At the ωB97X-D3(BJ) level, gaseous PdH(acac) (name: (acetylacetonato)hydridopalladium) shows a Pd–H distance (center to ligand) of 1.518 Å, a shortest Pd–O bond length (central atom to ligand) of 1.988 Å, a longest Pd–O distance from the central atom to a ligand of 2.080 Å, a narrowest H–Pd–O angle of 86 deg, a widest angle at palladium between Pd–H and Pd–O bonds of 178 deg and an angle between two Pd–O bonds of 95 deg.
At the ωB97X-D3(BJ) level, gaseous PdH⁺ (singlet, cation of: palladium monohydride) shows a r(Pd-H) of 1.458 Å.